r2SCAN+D3(BJ) gives Au1 Ga1 I1 N1 [R3m] an a of 3.159 Å, a c lattice constant of 29.33 Å, a ρ_calc of 8.010 g/cm³ and an average nearest-neighbor distance of 2.493 Å.
PBE predicts that Ba2N [R-3m] has a ρ0λ within the basal plane of 25.23 10⁻¹⁶ Ω m² and a ρλ product along [001] of 125.2 10⁻¹⁶ Ω m².